Relaxed structures from a DFT study of W on Al's site in In3AlAs4 (P-43m)

They can include metastable forms and reference structures, such as a clean host or a free molecule. Learned potentials proposed many of the starting structures, and made any amorphous part.

A periodic cell (Al11As48In36W, charge +2, atomic moments summing to 0.9 μB), relaxed in r2SCAN+rVV10:
96
Lattice="5.9727 11.9455 5.9727 5.9727 5.9727 -11.9455 -5.9727 11.9455 -5.9727" pbc="T T T"
As 1.379 19.315 -16.501
In 0.038 14.898 -14.899
As 1.428 16.496 -13.366
As 4.548 19.362 -13.368
As 4.545 25.309 -13.367
In 2.959 8.987 -11.912
Al 0.004 11.945 -11.936
In -2.972 14.94 -11.938
In 2.998 14.931 -11.938
Al 0.003 17.92 -11.932
In 2.983 20.902 -11.933
As 4.544 10.529 -10.523
As 1.426 13.38 -10.519
As 7.397 13.38 -10.516
As -1.425 16.494 -10.51
As 4.542 16.498 -10.512
As 1.425 19.348 -10.512
As 4.545 22.461 -10.515
In 0.005 8.967 -8.956
In 8.944 11.948 -8.963
In -2.952 11.982 -8.985
In 2.981 11.96 -8.955
In 0.007 14.941 -8.957
In 5.964 14.931 -8.964
In 2.978 17.92 -8.956
In 8.921 17.885 -8.991
In 5.96 20.899 -8.958
In 2.987 23.882 -8.96
In 2.955 6.008 -8.928
In 5.936 8.995 -8.927
As 4.548 7.397 -7.394
As 1.432 10.519 -7.404
As 7.41 10.517 -7.394
As -1.42 13.371 -7.392
As 4.547 13.378 -7.402
As 1.427 16.492 -7.394
As 7.393 16.495 -7.392
As 4.538 19.346 -7.401
As 1.424 22.462 -7.405
As 7.4 22.46 -7.415
As 4.539 25.31 -7.399
Al 0.005 5.982 -5.971
In 2.985 8.972 -5.966
Al 0.018 11.947 -5.971
Al 5.973 11.95 -5.978
In 2.985 14.93 -5.976
In 8.934 14.909 -6.005
In -2.958 14.959 -6.003
Al -0.009 17.914 -5.977
Al 5.953 17.917 -5.974
In 2.975 20.901 -5.985
In -2.958 8.934 -5.941
As -1.42 10.523 -4.554
As 10.569 16.525 -4.554
As 7.394 19.34 -4.554
As 1.429 7.406 -4.544
As 4.553 10.522 -4.548
As 1.433 13.375 -4.545
As 7.406 13.377 -4.535
As -1.431 16.488 -4.528
As 4.541 16.488 -4.547
As 1.43 19.34 -4.547
As 4.54 22.446 -4.55
In 0.04 3.023 -3.016
In -2.97 5.974 -2.981
In 2.998 5.989 -2.987
In 0.006 8.959 -2.981
In 5.97 8.96 -2.989
In -2.95 11.914 -2.957
In 2.99 11.946 -2.994
In 0.01 14.927 -2.988
In 5.962 14.932 -2.991
In 2.98 17.907 -2.992
In -0.037 20.872 -3.018
As 1.432 4.557 -1.423
As -1.425 7.405 -1.428
As 4.545 7.411 -1.421
As 1.431 10.525 -1.434
As 4.546 13.372 -1.434
As 1.428 16.487 -1.429
As 7.398 16.475 -1.426
As 4.54 19.345 -1.444
As 1.381 22.495 -1.418
W 0.001 0.002 -0.002
Al 0.002 5.984 0.001
In 2.973 8.958 -0.007
Al -0.001 11.936 0
Al 5.972 11.944 -0.015
In 2.991 14.929 -0.015
Al 0.001 17.9 0.001
As 4.546 10.524 1.421
As 1.425 13.39 1.423
As 7.398 13.369 1.421
As 4.54 16.489 1.419
As 1.43 19.333 1.424
As 4.594 13.341 4.555

A periodic cell (Al5As24In18W, charge +3), relaxed in HSE06:
48
Lattice="-5.9727 -5.9727 5.9727 -5.9727 5.9727 5.9727 -5.9727 0 -11.9455" pbc="T T T"
In -8.999 0.065 -8.913
As -10.509 -1.443 -7.399
As -7.393 1.432 -7.397
In -8.9 -2.949 -6.015
Al -5.977 -0.002 -5.944
In -8.925 2.952 -5.906
As -10.552 -4.567 -4.575
As -13.315 4.595 -4.588
As -7.397 -1.437 -4.521
As -10.513 1.415 -4.546
As -4.553 1.45 -4.537
In -3.051 -0.051 -3.027
In -8.939 0.001 -2.978
In -5.991 2.984 -2.988
In -11.992 -2.937 -2.944
In -11.854 2.951 -2.938
As -10.485 -1.436 -1.439
As -4.559 -1.416 -1.409
As -13.37 1.425 -1.433
As -7.408 1.441 -1.431
As -10.514 4.569 -1.417
In -8.962 -3.006 -0.002
Al -11.91 0 -0.012
Al -6.013 -0.003 0.01
In -8.958 2.977 -0.002
As -13.362 -1.413 1.408
As -7.435 -1.441 1.437
As -10.508 1.439 1.427
As -4.555 1.425 1.43
As -7.408 4.571 1.417
In -5.927 -2.939 2.94
In -6.064 2.952 2.933
In -14.874 -0.05 3.026
In -8.979 -0.001 2.976
In -11.928 2.98 2.981
As -10.526 -1.433 4.521
As -7.403 1.415 4.54
As -13.368 1.452 4.535
As -7.369 -4.57 4.578
Al -11.945 0 5.945
In -8.994 2.947 5.902
W -5.977 -5.952 5.977
In -9.023 -2.948 6.013
Al -5.97 0.001 5.968
As -7.406 -1.438 7.39
As -10.526 1.428 7.402
In -8.912 0.063 8.904
As -10.583 -1.367 10.562

A periodic cell (Al5As24In18W, charge +2, net moment 1 μB), relaxed in HSE06:
48
Lattice="-5.9727 -5.9727 5.9727 -5.9727 5.9727 5.9727 -5.9727 0 -11.9455" pbc="T T T"
As -10.504 -1.442 -7.408
As -7.391 1.431 -7.41
In -8.907 -2.965 -6.016
Al -5.971 0 -5.961
In -8.929 2.961 -5.934
As -10.551 -4.539 -4.569
As -10.502 1.414 -4.551
As -13.32 4.537 -4.576
As -7.399 -1.433 -4.539
As -4.544 1.446 -4.54
In -11.973 -2.945 -2.959
In -8.937 0 -2.983
In -3.031 -0.044 -3.02
In -11.873 2.959 -2.965
In -5.981 2.989 -2.99
As -10.491 -1.43 -1.439
As -4.558 -1.424 -1.422
As -13.365 1.423 -1.445
As -7.401 1.441 -1.436
As -10.51 4.559 -1.425
In -8.958 -2.999 -0.007
Al -11.918 0.002 -0.014
Al -5.997 0.002 0.001
In -8.956 2.984 -0.007
As -13.358 -1.422 1.409
As -7.423 -1.432 1.425
As -10.511 1.441 1.421
As -4.552 1.427 1.43
As -7.406 4.561 1.413
In -5.938 -2.946 2.941
In -6.039 2.965 2.949
In -14.89 -0.043 3.006
In -8.977 0 2.968
In -3.007 0.041 3.006
In -11.935 2.986 2.974
As -10.516 -1.431 4.525
As -13.372 1.446 4.526
As -7.408 1.414 4.533
As -7.361 -4.54 4.553
As -4.601 4.546 4.569
Al -11.945 0.001 5.948
In -8.983 2.958 5.917
W -5.976 -5.96 5.971
In -9.004 -2.966 5.997
Al -5.968 0.002 5.963
As -7.407 -1.438 7.39
As -10.522 1.427 7.398
In -8.93 0.038 8.919

A periodic cell (Al5As24In18W, charge +1, net moment 2 μB), relaxed in HSE06:
48
Lattice="-5.9727 -5.9727 5.9727 -5.9727 5.9727 5.9727 -5.9727 0 -11.9455" pbc="T T T"
In -8.975 0.029 -8.937
As -10.517 -1.427 -7.399
As -7.396 1.437 -7.402
In -8.937 -2.966 -5.994
Al -5.973 0.002 -5.965
In -8.948 2.974 -5.948
As -10.525 -4.544 -4.548
As -7.401 -1.428 -4.538
As -10.512 1.423 -4.541
As -4.543 1.437 -4.542
In -11.963 -2.957 -2.97
In -8.95 0 -2.982
In -3.009 -0.023 -3.004
In -11.908 2.976 -2.971
In -5.976 2.985 -2.986
As -10.505 -1.426 -1.428
As -4.554 -1.426 -1.427
As -13.375 1.433 -1.434
As -7.4 1.433 -1.431
As -10.513 4.553 -1.421
In -8.96 -2.995 -0.004
Al -11.939 0.003 -0.004
Al -5.982 0.003 0.002
W -0.006 0.006 0.004
In -8.96 2.979 -0.003
As -13.365 -1.426 1.425
As -7.415 -1.429 1.425
As -1.426 -1.425 1.426
As -10.517 1.433 1.428
As -4.546 1.434 1.432
As -7.407 4.551 1.419
In -5.956 -2.958 2.966
In -14.91 -0.024 3
In -8.967 0 2.979
In -11.942 2.985 2.981
In -6.009 2.979 2.968
As -7.395 -4.544 4.546
As -10.519 -1.426 4.535
As -13.375 1.437 4.537
As -7.406 1.423 4.538
In -8.973 2.971 5.944
In -8.983 -2.966 5.99
Al -11.948 0.001 5.963
Al -5.974 0.008 5.973
As -7.405 -1.425 7.398
As -10.525 1.435 7.402
In -8.944 0.029 8.936
As -10.529 -1.416 10.525

A periodic cell (Al5As24In18W, net moment 1 μB), relaxed in HSE06:
48
Lattice="-5.9727 -5.9727 5.9727 -5.9727 5.9727 5.9727 -5.9727 0 -11.9455" pbc="T T T"
As -7.39 1.439 -7.414
In -8.952 -2.974 -5.975
Al -5.969 0.006 -5.978
In -8.956 2.976 -5.978
As -10.518 -4.557 -4.55
As -7.401 -1.418 -4.546
As -10.512 1.427 -4.541
As -4.539 1.437 -4.542
In -11.933 -2.97 -2.987
In -5.976 -2.981 -2.994
In -8.956 0.003 -2.984
In -3.001 -0.017 -2.999
In -11.942 2.982 -2.987
As -16.495 -1.413 -1.418
As -10.512 -1.419 -1.422
As -4.548 -1.436 -1.431
As -13.379 1.435 -1.428
As -7.399 1.436 -1.434
As -10.514 4.543 -1.431
In -8.96 -2.985 -0.003
Al -11.95 0.006 0.004
Al -5.971 0.006 -0.004
W -0.006 0.004 0.004
In -8.959 2.986 -0.003
As -13.372 -1.438 1.428
As -7.408 -1.421 1.419
As -1.433 -1.422 1.424
As -10.517 1.436 1.431
As -4.542 1.437 1.427
As -7.405 4.542 1.428
In -11.94 -2.981 2.99
In -5.985 -2.97 2.983
In -14.918 -0.018 2.993
In -8.962 0.003 2.98
In -2.997 0.016 2.998
In -5.975 2.985 2.987
As -7.402 -4.556 4.548
As -10.518 -1.416 4.542
As -4.544 -1.426 4.542
As -13.38 1.438 4.537
As -7.407 1.427 4.539
In -8.968 -2.975 5.969
Al -11.952 0.006 5.975
Al -5.975 0.004 5.974
In -8.967 2.973 5.973
As -7.406 -1.427 7.403
As -10.53 1.436 7.413
In -8.951 0.016 8.946

A periodic cell (Al5As24In18W, charge -1), relaxed in HSE06:
48
Lattice="-5.9727 -5.9727 5.9727 -5.9727 5.9727 5.9727 -5.9727 0 -11.9455" pbc="T T T"
As -7.396 1.426 -7.427
In -8.978 -2.992 -5.968
Al -5.974 -0.01 -5.998
In -8.968 2.967 -6.009
As -10.55 -4.581 -4.581
As -7.406 -1.43 -4.557
As -4.546 1.417 -4.559
As -10.522 1.421 -4.549
In -11.926 -2.988 -3.009
In -5.988 -2.994 -2.994
In -8.97 -0.01 -2.999
In -2.989 0.005 -2.989
In -11.973 2.971 -2.997
In -5.972 2.978 -2.998
As -10.526 -1.426 -1.426
As -4.548 -1.45 -1.446
As -13.39 1.422 -1.427
As -7.407 1.42 -1.446
As -10.515 4.527 -1.446
In -8.97 -2.992 -0.011
Al -11.969 -0.009 0.006
Al -5.968 -0.009 -0.021
In -8.969 2.973 -0.011
As -13.388 -1.453 1.429
As -7.411 -1.428 1.408
As -1.443 -1.43 1.418
As -10.527 1.421 1.428
As -4.547 1.421 1.413
As -7.421 4.524 1.426
In -6.009 -2.989 2.99
In -14.945 0.005 2.967
In -8.965 -0.01 2.98
In -3.001 -0.016 2.985
In -5.962 2.974 2.982
As -10.532 -1.427 4.538
As -4.56 -1.433 4.54
As -13.392 1.419 4.537
As -7.417 1.421 4.534
As -4.556 4.55 4.544
As -7.388 -4.58 4.564
In -8.962 -2.994 5.946
Al -11.967 -0.01 5.979
Al -5.986 -0.005 5.967
In -8.974 2.964 5.991
W -5.986 5.941 5.967
As -7.41 -1.436 7.391
As -10.544 1.422 7.411
In -8.964 -0.014 8.946

A periodic cell (Al5As24In18W, charge -3), relaxed in HSE06:
48
Lattice="-5.9727 -5.9727 5.9727 -5.9727 5.9727 5.9727 -5.9727 0 -11.9455" pbc="T T T"
As -7.369 1.416 -7.455
As -10.545 -1.455 -7.35
Al -5.95 0.03 -5.986
In -8.913 2.969 -6.03
W -11.932 5.731 -5.984
In -9.008 -3.027 -5.886
As -10.61 -4.716 -4.662
As -7.408 -1.37 -4.558
As -10.525 1.472 -4.552
As -4.512 1.463 -4.549
In -11.852 -3.031 -3.063
In -6.007 -2.926 -2.979
In -14.867 -0.004 -3.034
In -8.979 0.041 -2.994
In -11.995 3.01 -2.972
In -2.976 0.046 -2.945
As -16.392 -1.425 -1.49
As -7.387 1.456 -1.455
As -10.542 -1.379 -1.425
As -4.561 -1.421 -1.411
As -13.386 1.447 -1.4
As -10.497 4.55 -1.431
In -8.963 -2.9 -0.003
Al -11.949 0.035 0.015
Al -5.977 0.028 0
In -8.958 2.989 -0.001
As -13.36 -1.428 1.417
As -7.389 -1.39 1.44
As -4.535 1.45 1.398
As -7.429 4.554 1.432
As -1.507 -1.411 1.48
As -10.534 1.468 1.46
In -14.951 0.032 2.941
In -11.915 -2.937 2.983
In -8.953 0.042 2.996
In -3.058 -0.015 3.017
In -5.933 3.007 2.972
In -6.045 -3.025 3.06
As -13.419 1.464 4.539
As -7.285 -4.718 4.644
As -10.523 -1.37 4.559
As -7.4 1.468 4.555
In -8.901 -3.03 5.867
Al -11.983 0.034 5.977
Al -5.98 -0.009 5.979
In -8.996 2.981 6.029
As -7.374 -1.466 7.359
As -10.554 1.426 7.438

A periodic cell (Al5As24In18W, charge -2, net moment 1 μB), relaxed in HSE06:
48
Lattice="-5.9727 -5.9727 5.9727 -5.9727 5.9727 5.9727 -5.9727 0 -11.9455" pbc="T T T"
As -7.386 1.415 -7.445
Al -5.965 0.001 -5.999
In -8.947 2.965 -6.029
In -8.998 -3.017 -5.937
As -10.588 -4.645 -4.628
As -7.41 -1.41 -4.565
As -10.526 1.44 -4.557
As -4.534 1.43 -4.558
In -11.896 -3.015 -3.041
In -6.001 -2.969 -2.992
In -8.975 0.009 -3.004
In -2.981 0.028 -2.967
In -11.987 2.982 -2.989
As -16.454 -1.421 -1.459
As -7.402 1.434 -1.454
As -10.535 -1.411 -1.433
As -4.558 -1.44 -1.437
As -13.392 1.424 -1.42
As -10.508 4.534 -1.447
In -8.97 -2.959 -0.013
Al -11.965 0.003 0.006
Al -5.977 0.001 -0.016
In -8.969 2.977 -0.01
As -13.381 -1.447 1.423
As -7.405 -1.419 1.418
As -10.534 1.435 1.438
As -4.548 1.428 1.404
As -7.43 4.533 1.428
As -1.495 -1.436 1.454
In -14.954 0.023 2.946
In -11.933 -2.973 2.974
In -6.03 -3.014 3.022
In -8.96 0.009 2.985
In -3.035 -0.021 2.998
In -5.949 2.988 2.977
As -10.528 -1.408 4.545
As -13.404 1.431 4.536
As -7.413 1.441 4.542
As -7.342 -4.643 4.607
As -4.571 -1.446 4.564
In -8.938 -3.018 5.91
Al -11.976 0.001 5.979
Al -5.986 -0.012 5.967
In -8.998 2.962 6.007
W -5.989 5.829 5.971
As -7.392 -1.454 7.368
As -10.553 1.411 7.426
In -8.931 -0.027 8.928

A periodic cell (Al5As24In18W, charge +3), relaxed in DD-RSH-CAM:
48
Lattice="-5.9727 -5.9727 5.9727 -5.9727 5.9727 5.9727 -5.9727 0 -11.9455" pbc="T T T"
In -8.997 0.061 -8.914
As -10.512 -1.442 -7.395
As -7.39 1.428 -7.396
In -8.901 -2.951 -6.012
Al -5.977 -0.002 -5.943
In -8.927 2.953 -5.911
As -10.555 -4.569 -4.577
As -13.311 4.597 -4.59
As -7.394 -1.435 -4.522
As -10.517 1.414 -4.55
As -4.557 1.448 -4.54
In -8.94 0.003 -2.979
In -3.05 -0.047 -3.025
In -5.994 2.986 -2.989
In -11.991 -2.938 -2.944
In -11.858 2.951 -2.938
As -10.487 -1.433 -1.437
As -4.56 -1.413 -1.403
As -13.37 1.421 -1.43
As -7.405 1.438 -1.428
As -10.517 4.573 -1.415
In -8.962 -3.007 -0.002
Al -11.91 0 -0.013
Al -6.014 -0.003 0.011
In -8.958 2.979 -0.002
As -13.361 -1.409 1.403
As -7.434 -1.438 1.435
As -10.51 1.436 1.424
As -4.556 1.42 1.427
As -7.404 4.575 1.416
In -5.929 -2.94 2.941
In -6.059 2.953 2.933
In -14.875 -0.047 3.024
In -8.979 0 2.978
In -11.926 2.981 2.982
As -10.529 -1.431 4.523
As -13.364 1.45 4.537
As -7.399 1.414 4.544
As -7.365 -4.573 4.581
Al -11.945 0 5.944
In -8.993 2.948 5.907
W -5.977 -5.952 5.977
In -9.022 -2.95 6.01
Al -5.969 0 5.967
As -7.402 -1.437 7.386
As -10.53 1.424 7.4
In -8.913 0.058 8.905
As -10.587 -1.365 10.564

A periodic cell (Al5As24In18W, charge +2, net moment 1 μB), relaxed in DD-RSH-CAM:
48
Lattice="-5.9727 -5.9727 5.9727 -5.9727 5.9727 5.9727 -5.9727 0 -11.9455" pbc="T T T"
As -10.506 -1.441 -7.403
As -7.388 1.427 -7.409
In -8.907 -2.968 -6.014
Al -5.971 0 -5.961
In -8.929 2.962 -5.938
As -10.555 -4.539 -4.569
As -10.505 1.412 -4.555
As -13.316 4.538 -4.575
As -7.396 -1.431 -4.541
As -4.548 1.444 -4.544
In -11.972 -2.945 -2.959
In -8.937 0.002 -2.983
In -3.03 -0.04 -3.018
In -11.874 2.959 -2.964
In -5.982 2.99 -2.991
As -10.492 -1.427 -1.436
As -4.56 -1.42 -1.418
As -13.363 1.418 -1.443
As -7.398 1.439 -1.433
As -10.513 4.563 -1.424
In -8.958 -3 -0.007
Al -11.918 0.002 -0.014
Al -5.997 0.003 0.001
In -8.956 2.986 -0.007
As -13.356 -1.418 1.405
As -7.421 -1.429 1.422
As -10.514 1.439 1.418
As -4.554 1.423 1.427
As -7.404 4.566 1.412
In -5.939 -2.945 2.94
In -6.038 2.965 2.948
In -14.891 -0.04 3.003
In -8.977 0.001 2.969
In -3.007 0.037 3.006
In -11.934 2.987 2.975
As -10.519 -1.429 4.527
As -13.369 1.443 4.529
As -7.405 1.413 4.537
As -7.356 -4.541 4.552
As -4.605 4.548 4.569
Al -11.945 0 5.948
In -8.983 2.959 5.921
W -5.976 -5.96 5.971
In -9.004 -2.968 5.995
Al -5.968 0.002 5.963
As -7.404 -1.437 7.385
As -10.525 1.423 7.397
In -8.931 0.033 8.92

A periodic cell (Al5As24In18W, charge +1, net moment 2 μB), relaxed in DD-RSH-CAM:
48
Lattice="-5.9727 -5.9727 5.9727 -5.9727 5.9727 5.9727 -5.9727 0 -11.9455" pbc="T T T"
In -8.975 0.029 -8.937
As -10.517 -1.427 -7.399
As -7.396 1.437 -7.402
In -8.937 -2.966 -5.994
Al -5.973 0.002 -5.965
In -8.948 2.974 -5.948
As -10.525 -4.544 -4.548
As -7.401 -1.428 -4.538
As -10.512 1.423 -4.541
As -4.543 1.437 -4.542
In -11.963 -2.957 -2.97
In -8.95 0 -2.982
In -3.009 -0.023 -3.004
In -11.908 2.976 -2.971
In -5.976 2.985 -2.986
As -10.505 -1.426 -1.428
As -4.554 -1.426 -1.427
As -13.375 1.433 -1.434
As -7.4 1.433 -1.431
As -10.513 4.553 -1.421
In -8.96 -2.995 -0.004
Al -11.939 0.003 -0.004
Al -5.982 0.003 0.002
W -0.006 0.006 0.004
In -8.96 2.979 -0.003
As -13.365 -1.426 1.425
As -7.415 -1.429 1.425
As -1.426 -1.425 1.426
As -10.517 1.433 1.428
As -4.546 1.434 1.432
As -7.407 4.551 1.419
In -5.956 -2.958 2.966
In -14.91 -0.024 3
In -8.967 0 2.979
In -11.942 2.985 2.981
In -6.009 2.979 2.968
As -7.395 -4.544 4.546
As -10.519 -1.426 4.535
As -13.375 1.437 4.537
As -7.406 1.423 4.538
In -8.973 2.971 5.944
In -8.983 -2.966 5.99
Al -11.948 0.001 5.963
Al -5.974 0.008 5.973
As -7.405 -1.425 7.398
As -10.525 1.435 7.402
In -8.944 0.029 8.936
As -10.529 -1.416 10.525

A periodic cell (Al5As24In18W, net moment 1 μB), relaxed in DD-RSH-CAM with forces of up to 0.12 eV/Å left:
48
Lattice="-5.9727 -5.9727 5.9727 -5.9727 5.9727 5.9727 -5.9727 0 -11.9455" pbc="T T T"
In -8.971 0.019 -8.945
As -7.387 1.438 -7.412
In -8.952 -2.975 -5.978
Al -5.97 0.005 -5.976
In -8.957 2.975 -5.978
As -10.524 -4.566 -4.556
As -7.402 -1.417 -4.547
As -10.511 1.422 -4.543
As -4.54 1.437 -4.544
In -11.932 -2.969 -2.987
In -5.977 -2.98 -2.995
In -8.953 0.004 -2.981
In -3.002 -0.019 -3
In -11.94 2.98 -2.988
As -16.501 -1.404 -1.412
As -10.512 -1.416 -1.421
As -4.549 -1.435 -1.428
As -13.377 1.433 -1.426
As -7.396 1.436 -1.431
As -10.517 4.545 -1.428
In -8.96 -2.985 -0.004
Al -11.95 0.004 0.004
Al -5.971 0.005 -0.004
W -0.006 0.005 0.004
In -8.959 2.986 -0.002
As -13.37 -1.437 1.426
As -7.407 -1.42 1.418
As -1.426 -1.414 1.419
As -10.521 1.436 1.428
As -4.544 1.435 1.426
As -7.402 4.544 1.426
In -11.94 -2.98 2.99
In -5.986 -2.969 2.984
In -14.917 -0.02 2.995
In -8.964 0.004 2.977
In -5.976 2.984 2.989
As -10.517 -1.414 4.542
As -4.546 -1.424 4.545
As -13.379 1.437 4.538
As -7.408 1.423 4.541
As -7.396 -4.565 4.554
In -8.968 -2.975 5.971
Al -11.952 0.005 5.973
Al -5.976 0.005 5.974
In -8.966 2.972 5.973
As -7.404 -1.425 7.401
As -10.534 1.435 7.411
In -8.95 0.02 8.943

A periodic cell (Al5As24In18W, charge -1), relaxed in DD-RSH-CAM:
48
Lattice="-5.9727 -5.9727 5.9727 -5.9727 5.9727 5.9727 -5.9727 0 -11.9455" pbc="T T T"
As -7.392 1.423 -7.426
In -8.978 -2.992 -5.967
Al -5.974 -0.01 -5.999
In -8.968 2.967 -6.01
As -10.552 -4.583 -4.583
As -7.403 -1.427 -4.56
As -10.525 1.419 -4.552
As -4.549 1.414 -4.562
In -11.925 -2.988 -3.01
In -5.988 -2.994 -2.995
In -8.97 -0.01 -2.999
In -2.989 0.006 -2.989
In -11.974 2.971 -2.997
In -5.972 2.978 -2.997
As -10.53 -1.422 -1.422
As -4.549 -1.448 -1.443
As -13.388 1.419 -1.424
As -7.404 1.417 -1.443
As -10.518 4.53 -1.445
In -8.97 -2.992 -0.011
Al -11.97 -0.009 0.007
Al -5.968 -0.009 -0.022
In -8.969 2.973 -0.011
As -13.386 -1.451 1.427
As -7.407 -1.425 1.404
As -1.441 -1.428 1.416
As -10.529 1.418 1.426
As -4.549 1.418 1.41
As -7.419 4.526 1.425
In -6.01 -2.988 2.99
In -14.945 0.006 2.967
In -8.965 -0.01 2.981
In -3.001 -0.017 2.985
In -5.961 2.974 2.982
As -10.535 -1.424 4.541
As -4.563 -1.431 4.543
As -13.389 1.416 4.54
As -7.413 1.42 4.536
As -4.558 4.553 4.546
As -7.387 -4.581 4.565
In -8.962 -2.994 5.946
Al -11.967 -0.01 5.98
Al -5.986 -0.005 5.967
In -8.974 2.964 5.993
W -5.986 5.942 5.967
As -7.407 -1.434 7.388
As -10.547 1.419 7.409
In -8.964 -0.015 8.946

A periodic cell (Al5As24In18W, charge -3), relaxed in DD-RSH-CAM:
48
Lattice="-5.9727 -5.9727 5.9727 -5.9727 5.9727 5.9727 -5.9727 0 -11.9455" pbc="T T T"
As -7.366 1.412 -7.453
As -10.546 -1.453 -7.348
Al -5.947 0.029 -5.987
In -8.913 2.969 -6.031
In -9.008 -3.029 -5.884
As -10.612 -4.715 -4.662
As -7.406 -1.368 -4.565
As -10.529 1.471 -4.556
As -4.514 1.461 -4.552
In -11.854 -3.032 -3.064
In -6.008 -2.926 -2.981
In -14.865 -0.003 -3.033
In -8.981 0.038 -2.995
In -11.996 3.012 -2.974
In -2.978 0.048 -2.943
As -16.392 -1.419 -1.488
As -7.385 1.452 -1.453
As -10.549 -1.38 -1.425
As -4.564 -1.42 -1.409
As -13.384 1.446 -1.398
As -10.498 4.553 -1.431
In -8.963 -2.898 -0.004
Al -11.95 0.034 0.015
Al -5.976 0.027 -0.001
In -8.958 2.988 -0.001
As -13.358 -1.428 1.416
As -7.381 -1.39 1.439
As -4.538 1.45 1.395
As -7.428 4.557 1.432
As -1.506 -1.407 1.479
As -10.537 1.463 1.458
In -14.949 0.034 2.94
In -11.913 -2.937 2.985
In -8.951 0.04 2.998
In -3.059 -0.013 3.016
In -5.931 3.009 2.974
In -6.044 -3.027 3.06
As -13.416 1.463 4.542
As -7.285 -4.716 4.644
As -10.524 -1.368 4.566
As -7.397 1.467 4.558
In -8.902 -3.031 5.866
Al -11.985 0.033 5.979
Al -5.979 -0.01 5.979
In -8.995 2.981 6.031
W -5.961 5.732 5.962
As -7.373 -1.465 7.357
As -10.557 1.422 7.437

A periodic cell (Al5As24In18W, charge -2, net moment 1 μB), relaxed in DD-RSH-CAM:
48
Lattice="-5.9727 -5.9727 5.9727 -5.9727 5.9727 5.9727 -5.9727 0 -11.9455" pbc="T T T"
As -7.383 1.412 -7.444
Al -5.964 0.001 -6.001
In -8.946 2.965 -6.031
In -8.998 -3.018 -5.936
As -10.589 -4.645 -4.63
As -7.408 -1.407 -4.57
As -10.529 1.439 -4.56
As -4.537 1.428 -4.561
In -11.896 -3.016 -3.042
In -6.002 -2.969 -2.993
In -8.977 0.009 -3.005
In -2.981 0.03 -2.966
In -11.988 2.983 -2.99
As -16.455 -1.417 -1.457
As -7.399 1.43 -1.452
As -10.54 -1.409 -1.432
As -4.56 -1.439 -1.435
As -13.389 1.422 -1.417
As -10.51 4.536 -1.446
In -8.97 -2.959 -0.013
Al -11.966 0.002 0.007
Al -5.976 0.001 -0.017
In -8.969 2.976 -0.01
As -13.379 -1.446 1.421
As -7.399 -1.418 1.416
As -10.536 1.431 1.436
As -4.551 1.426 1.401
As -7.429 4.535 1.428
As -1.494 -1.433 1.452
In -14.953 0.025 2.945
In -11.931 -2.973 2.975
In -6.028 -3.014 3.023
In -8.958 0.008 2.986
In -3.035 -0.021 2.997
In -5.947 2.989 2.978
As -10.53 -1.405 4.549
As -13.401 1.429 4.539
As -7.41 1.44 4.545
As -7.341 -4.643 4.608
As -4.573 -1.444 4.566
In -8.938 -3.019 5.909
Al -11.977 0.001 5.98
Al -5.986 -0.012 5.967
In -8.998 2.962 6.008
W -5.99 5.83 5.972
As -7.39 -1.452 7.365
As -10.556 1.407 7.425
In -8.93 -0.027 8.928

A periodic cell (Al5As24In18W, charge -2, net moment 5 μB), relaxed in DD-RSH-CAM:
48
Lattice="-5.9727 -5.9727 5.9727 -5.9727 5.9727 5.9727 -5.9727 0 -11.9455" pbc="T T T"
As -7.386 1.383 -7.458
Al -5.961 -0.001 -6.019
In -8.946 2.948 -6.043
In -8.973 -2.993 -5.942
As -7.386 -1.399 -4.564
As -10.531 1.441 -4.561
As -4.558 1.437 -4.585
As -10.503 -4.538 -4.533
In -11.908 -2.991 -3.003
In -5.993 -2.973 -2.983
In -14.926 -0.067 -2.988
In -8.979 0.011 -3.013
In -2.993 0.031 -3
In -12.008 2.955 -2.977
As -7.402 1.433 -1.458
As -10.515 4.52 -1.455
As -10.537 -1.391 -1.418
As -4.531 -1.445 -1.441
As -13.404 1.389 -1.396
In -8.969 -2.954 -0.009
Al -11.974 -0.007 0.029
Al -5.967 -0.006 -0.043
In -8.971 2.972 -0.011
As -13.407 -1.449 1.425
As -7.402 -1.393 1.403
As -10.537 1.434 1.44
As -4.534 1.39 1.38
As -7.423 4.516 1.436
In -11.944 -2.974 2.966
In -6.024 -2.99 2.986
In -3.012 -0.068 2.969
In -14.94 0.032 2.979
In -8.959 0.012 2.995
In -5.928 2.956 2.96
As -7.431 -4.537 4.512
As -10.552 -1.399 4.546
As -7.407 1.441 4.544
As -4.518 4.488 4.502
As -4.574 -1.451 4.557
As -13.379 1.438 4.571
In -8.964 -2.993 5.921
Al -11.979 -0.002 6.003
Al -5.984 -0.015 5.966
In -8.994 2.948 6.022
W -5.987 5.925 5.967
As -7.391 -1.453 7.374
As -10.552 1.383 7.44
As -7.451 4.481 7.429

A periodic cell (Al5As24In18W, net moment 3 μB), relaxed in DD-RSH-CAM:
48
Lattice="-5.9727 -5.9727 5.9727 -5.9727 5.9727 5.9727 -5.9727 0 -11.9455" pbc="T T T"
As -10.552 -1.45 -7.36
As -7.392 1.42 -7.418
In -8.941 -2.993 -5.976
Al -5.963 0.009 -5.977
In -8.924 2.981 -5.981
As -10.524 -4.575 -4.583
As -7.401 -1.413 -4.554
As -10.515 1.454 -4.553
As -4.54 1.443 -4.544
In -14.852 0.012 -3.053
In -11.934 -3.003 -3.006
In -5.98 -2.973 -2.993
In -8.963 0.013 -2.996
In -3.004 0.003 -2.981
In -11.941 3.013 -2.992
As -16.386 -1.407 -1.497
As -10.518 -1.425 -1.442
As -4.563 -1.421 -1.424
As -13.358 1.438 -1.441
As -7.401 1.435 -1.436
As -10.504 4.556 -1.431
In -8.961 -2.971 -0.003
Al -11.935 0.01 -0.008
Al -5.988 0.007 0.008
In -8.959 2.987 -0.002
As -13.358 -1.421 1.422
As -7.403 -1.43 1.443
As -10.517 1.436 1.434
As -4.564 1.437 1.437
As -7.416 4.557 1.43
As -1.53 -1.4 1.494
In -11.939 -2.973 2.99
In -5.983 -3.005 3.005
In -14.917 0.001 2.978
In -8.956 0.012 2.993
In -3.069 0.01 3.05
In -5.978 3.011 2.986
As -13.381 1.444 4.54
As -7.4 -4.573 4.584
As -10.522 -1.409 4.551
As -7.404 1.455 4.55
In -8.981 -2.99 5.971
Al -11.96 0.011 5.976
Al -5.975 0.015 5.973
In -8.992 2.985 5.979
W -5.971 5.858 5.968
As -7.369 -1.45 7.361
As -10.527 1.422 7.416
